{"compound": "C18H19N", "space_group": "C2", "method": "r2SCAN+rVV10", "elastic stiffness constant C44 [GPa]": 2.9, "elastic stiffness constant C55 [GPa]": 2.0, "elastic stiffness constant C66 [GPa]": 5.5, "elastic stiffness constant C15 [GPa]": 0.0, "elastic stiffness constant C25 [GPa]": 0.0, "elastic stiffness constant C35 [GPa]": -0.6}